Computed values

Cu2Cd0.5Zn0.5GeTe4 [I-42m], substitutionally disordered alloy | r2SCAN+rVV10 | cell volume per atom 27.5 Å3/atom
ZnxFe1−xV2O4 (x = 0.75) [I4_1/a], substitutionally disordered alloy | r2SCAN+U | cell volume per atom 10.7 Å3/atom
rhombohedral Pu2TeCl2 [R-3m] | r2SCAN+rVV10 | cell volume per atom 29.9 Å3/atom
trigonal Li2PaBr6 [P-31m] | r2SCAN+rVV10 | cell volume per atom 28.7 Å3/atom